## Sb-doped Ag (dilute limit, +1 GPa, 350 °C)
PBEsol barriers and modes in the five-frequency model results
remark: positive pressure is hydrostatic tension
log₁₀ solute diffusivity (cm²/s): -13.89

## sodium tin fluoride NaSnF₃ (space group Pnma)
DFT (r2SCAN) results
computed electronic band gap: 4.1 eV

## Al2O3: α-Al2O3 with 2 N added and 1 O removed, in charge state −2, structure f4bc73
PBEsol results
energy referenced to the starting point: -1.92 eV

## intermetallic TaPt (space group Cmcm)
DFT (PBE) results
theoretical density: 18.51 g/cc
decomposition energy (negative if stable): 84 meV atom⁻¹
crystal binding energy relative to isolated atoms: 7.39 eV atom⁻¹
DOS at the Fermi level: 1.00 per eV per atom